transition state of neutral hydrolysis of the Ga-O bond in GaCl2(H2O)-OGa(OH)2(H2O) (Ga2O3 cluster) in aqueous solution, 3 further explicit waters, in pure water, hydrolysis; at this point: Ga-O breaks by ωB97M-V/SMD//B3LYP-D4 -> WBI of the Ga–O bond to the leaving group 0.14, intrinsic atomic orbital (IAO) charge on the Ga center 1.05 e, IAO charge on the leaving O -0.86 e